Calculated properties

Formula	Symmetry	Case	Theory	Remark	Lattice strain Δd/d_0 of the (112̄0) planes [%]
CdPbSSe	R3m	+1% (112̄0) biaxial strain	GGA-PBEsol	-	-0.997
w-boron nitride	P6₃mc	-2% (112̄0) biaxial strain	GGA-PBEsol	-	0.479
ClCu₃S₃Te	R3m	+1% (112̄0) biaxial strain	GGA-PBE	-	-0.791
NiAs-type PtSb	P63/mmc	-1% biaxial strain in the (11-20) plane	GGA-PBE	-	1.175
LiNbO3-type FeInO₃	-	+2% (112̄0) biaxial strain	r2SCAN meta-GGA	not the ground state	-1.671
C₃N₃Nb₄V₂	P3m1	+2% (112̄0) biaxial strain	GGA-PBEsol	-	-1.587
Ge₂Te₅Ti₂	P3̄m1	+0.75% (112̄0) biaxial strain	rev-vdW-DF2	-	-0.386
wurtzite mercury telluride	-	+2.4% (112̄0) biaxial strain	GGA-PBE	-	-2.067